DFT results

Formula & Space group & System & experimental value & Method & Remark & Ionization potential [eV] \\
\hline
ordered Si0.75Ge0.25(010) surface & Cc & 6.7-Å-thick slab passivated with hydrogen & - & DFT (PBEsol) & - & 4.24 \\
ScTaO4 (scandium tantalate) & Cmmm & (100) surface plane, d_slab = 10.0 Å & - & DFT (PBEsol) & - & 6.34 \\
In5N4As(100) surface & Imm2 & d_slab = 5.5 Å & - & AM05 & - & 4.75 \\
ordered Ga0.5Al0.5P(11-20) surface & R3m & d_slab = 5.8 Å & - & DFT (PBEsol) & - & 5.56 \\
BiSb3Te6 & - & neutral tellurium vacancy (V_Te) (site 6 of 6) in a sheet, 20-atom host supercell & - & SCAN & doubtful & 4.72 \\
ordered In0.5Ga0.5Se & R3m & sheet, N = 2 layers & - & r2SCAN meta-GGA & doubtful & 6.05 \\
ZnSnO3 (zinc metastannate) & C2/m & (001) surface plane, d_slab = 7.5 Å & - & DFT (PBE) & - & 7.54 \\
NaC (sodium carbide) & I41/acd & (110) surface plane, d_slab = 12.0 Å & - & DFT (PBE) & - & 4.91 \\
ordered Sn0.25Si0.75(010) surface & Fmm2 & 14.5-Å-thick slab passivated with hydrogen & - & HSE06@PBE & - & 4.65 \\
BiSbTe3 & - & sheet & - & PBE+D3 & - & 5.24 \\
ordered Zr0.5Ti0.5O2(100) surface & C2/m & d_slab = 18.2 Å & - & DFT-LDA & - & 7.42 \\
Be2CdZnTe3Se & Cm & (010) surface, 8.2 Å film & - & DFT (PBEsol) & - & 5.53 \\
cubic aluminium phosphide(110) surface & - & d_slab = 5.8 Å & - & DFT (PBE) & - & 5.58 \\
arsenolamprite (arsenic) & - & sheet, N = 5 layers & - & r²SCAN+rVV10 & - & 4.48 \\
ordered HgSe0.5Te0.5(110) surface & Pmc21 & d_slab = 7.8 Å & - & DFT (PBEsol) & - & 5.10 \\
orthorhombic magnesium silicon nitride(100) surface & - & d_slab = 13.2 Å & - & DFT (PBEsol) & - & 4.86 \\
4H-silicon carbide(10-10) surface & - & 8.0-Å-thick slab passivated with hydrogen & - & DFT-LDA & - & 5.20 \\
Pb3Se2Te & P21/m & (010) surface, 8.8 Å film & - & HSE06 hybrid DFT & - & 5.08 \\
chalcopyrite cadmium tin arsenide(110) surface & - & d_slab = 8.7 Å & - & WC & - & 4.84 \\
Sb2BiBrI2(100) surface & P21 & d_slab = 8.7 Å & - & DFT (PBE) & - & 5.40 \\
ordered Hf0.25Zr0.75Se2 & P-3m1 & sheet, N = 2 layers & - & r²SCAN+rVV10 & - & 5.84 \\
Hf4Se3S5 & Cm & sheet, 1 layer & - & PBE+D3(BJ) & - & 5.90 \\
CdI2-type hafnium disulphide & - & sheet, N = 5 layers & - & PBE0@PBE & - & 7.12 \\
Ga2AlAs3(010) surface & Imm2 & d_slab = 18.3 Å & - & HSE06@PBE & - & 5.42 \\
PbSe (lead(II) selenide) & - & (001) film, ~9 Å thick & - & HSE06 hybrid DFT & - & 4.85 \\
Bi2PV3C6 & - & sheet & - & DFT (PBEsol) & doubtful & 5.92 \\
zinc-blende gallium(III) arsenide(110) surface & - & d_slab = 12.2 Å & ionisation energy 5.5 eV (zinc blende, single crystal, (110) face, cleaved in UHV) & HSE06@PBE & - & 5.27 \\
HfSnSeS3 & - & sheet & - & SCAN & - & 6.43 \\
tetragonal zirconium oxysulfide(100) surface & - & d_slab = 14.4 Å & - & r²SCAN+D3(BJ) & - & 6.12 \\
Bi6Te5SSe3 & - & sheet & - & DFT (PBE) & doubtful & 5.94 \\
InAlO3(11-20) surface & R3m & d_slab = 8.2 Å & - & HSEsol & - & 7.51 \\
HgCd2S2Se(11-20) surface & P3m1 & d_slab = 4.2 Å & - & HSE06 hybrid DFT & - & 6.25 \\